DFT results

Formula  Symmetry  Method  Result
IrRbCs2O6  No. 225  DFT-r2SCAN  mean Bader basin volume (Cs) 33.9 Å³; mean Bader basin volume (Rb) 23.3 Å³; mean Bader basin volume (Ir) 9.1 Å³; mean Bader basin volume (O) 15.5 Å³
NbHfInO6  No. 163  DFT-r2SCAN  mean Bader basin volume (In) 12.0 Å³; mean Bader basin volume (Hf) 9.9 Å³; mean Bader basin volume (Nb) 8.9 Å³; mean Bader basin volume (O) 13.4 Å³
Rh14FeSc  No. 123  DFT-r2SCAN  mean Bader basin volume (Sc) 9.0 Å³; mean Bader basin volume (Fe) 10.3 Å³; mean Bader basin volume (Rh) 14.6 Å³
BiEu2CaNa3Sb2  No. 38  r2SCAN+rVV10  mean Bader basin volume (Na) 10.0 Å³; mean Bader basin volume (Ca) 17.3 Å³; mean Bader basin volume (Eu) 25.3 Å³; mean Bader basin volume (Bi) 61.5 Å³; mean Bader basin volume (Sb) 55.2 Å³
VTaP  No. 62  DFT-r2SCAN  mean Bader basin volume (Ta) 14.4 Å³; mean Bader basin volume (V) 10.1 Å³; mean Bader basin volume (P) 16.9 Å³
BaCu4SbP2  P4/mmm  DFT-r2SCAN  mean Bader basin volume (Ba) 25.6 Å³; mean Bader basin volume (Cu) 14.0 Å³; mean Bader basin volume (Sb) 24.7 Å³; mean Bader basin volume (P) 22.8 Å³
VPd4Ag  Pmmm  DFT-r2SCAN  mean Bader basin volume (V) 10.4 Å³; mean Bader basin volume (Pd) 16.1 Å³; mean Bader basin volume (Ag) 15.3 Å³
Sr2Rh5Ga4  Fmmm  DFT-r2SCAN  mean Bader basin volume (Sr) 18.7 Å³; mean Bader basin volume (Rh) 21.8 Å³; mean Bader basin volume (Ga) 15.5 Å³
Ti3Ba4O10  No. 42  DFT-r2SCAN  mean Bader basin volume (Ba) 21.8 Å³; mean Bader basin volume (Ti) 7.0 Å³; mean Bader basin volume (O) 12.9 Å³
PdCoBr4  No. 15  r2SCAN+U+rVV10  mean Bader basin volume (Co) 11.6 Å³; mean Bader basin volume (Pd) 18.3 Å³; mean Bader basin volume (Br) 31.5 Å³
LaAu4In  F-43m  DFT-r2SCAN  mean Bader basin volume (La) 20.9 Å³; mean Bader basin volume (Au) 21.0 Å³; mean Bader basin volume (In) 22.7 Å³
InK3Br6  No. 14  r2SCAN+rVV10  mean Bader basin volume (K) 21.9 Å³; mean Bader basin volume (In) 15.1 Å³; mean Bader basin volume (Br) 42.0 Å³
SnAgAu2  No. 59  DFT-r2SCAN  mean Bader basin volume (Au) 20.7 Å³; mean Bader basin volume (Ag) 16.6 Å³; mean Bader basin volume (Sn) 18.2 Å³
NbAmO4  No. 13  DFT-r2SCAN  mean Bader basin volume (Am) 16.5 Å³; mean Bader basin volume (Nb) 9.6 Å³; mean Bader basin volume (O) 13.0 Å³
Fe2RhPt  P4/mmm  DFT-r2SCAN  mean Bader basin volume (Fe) 10.0 Å³; mean Bader basin volume (Rh) 15.8 Å³; mean Bader basin volume (Pt) 18.3 Å³
SnIn3Sr3  No. 12  DFT-r2SCAN  mean Bader basin volume (Sr) 23.1 Å³; mean Bader basin volume (In) 42.5 Å³; mean Bader basin volume (Sn) 38.5 Å³